Computed values

Calculations on the (111) surface of cubic Ag2O in Pn-3m (13.6 Å film) with SevenNet-l3i5 (machine-learned potential) yield a surface energy of 0.43 J/m2. Calculations on the (0001) surface of α-Ga2O3 in R-3c (9.0 Å film) with revPBE yield an electron affinity of 3.75 eV. In the lab, Ga2O3 (C2/m) shows an electron affinity of 4 eV (approximate). With GGA-PBEsol, we obtain for a neutral vacancy on the nitrogen sublattice in ZrWN2 (zirconium tungsten nitride) in P3 (36-atom cell, from the pure elements) a formation energy of 2.45 eV. With GGA-PBEsol, we obtain for rock-salt lead monoselenide(001) surface (12.2 Å film) an ionization energy of 4.46 eV. Calculations on MgSn4GeO6 in Pmm2 with r²SCAN+rVV10 yield a mean distance from Ge to its 4 nearest neighbours of 2.068 Å. Calculations on cubic dimagnesium stannide(111) surface (15.7 Å film) with r²SCAN+rVV10 (remark: doubtful: it includes the strain energy of another functional's geometry) yield a surface energy of 0.60 J/m2. With r²SCAN, we obtain for the (111) surface plane of diamond (carbon) (12.4 Å film, hydrogen-capped) a distance between the film's outermost nuclei other than H of 10.75 Å and a shortest distance between two atoms other than H of 1.533 Å. Calculations on a neutral vacancy on the cadmium sublattice (site 2 of 2) in CdHgZnS3 (cadmium mercury zinc sulfide) in P3m1 (36-atom cell) with BLYP (remark: doubtful: the moment doesn't fit the electron count, so bands are partly filled on this k-mesh) yield a calculated widest gap near the Fermi level of 0.391 eV and a calculated gap between filled and empty levels of 0.000 eV. With PBE0, we obtain for a carbon-on-nitrogen substitution in willemite-II trisilicon tetranitride (6.25% C) a calculated gap between filled and empty levels of 3.204 eV, a net spin moment of the cell of 1 μB and a largest spin moment on one atom of 0.382 μB. With GGA-PBE, we obtain for D022 titanium trialuminide a volume of 15.9 Å³/atom. With LDA, we obtain for a neutral Si vacancy (site 3 of 3) in SnSi3CGe3 in P1 (32-atom cell) (remark: doubtful) a net spin moment of the cell of 0.421 μB and a largest spin moment on one atom of 0.120 μB. With PBE0@PBE, we obtain for B2AlN3(100) surface in I-4m2 (4.1 Å film) a calculated smallest direct gap of 2.150 eV.